{"formula": "LaRb₃Te₆Y₂", "sg": "C2/m", "xc": "r²SCAN+rVV10", "second-order elastic constant C44 [GPa]": 21.3, "second-order elastic constant C55 [GPa]": 21.2, "second-order elastic constant C66 [GPa]": 20.4, "second-order elastic constant C15 [GPa]": -9.2, "second-order elastic constant C25 [GPa]": 9.3, "second-order elastic constant C35 [GPa]": 0.0}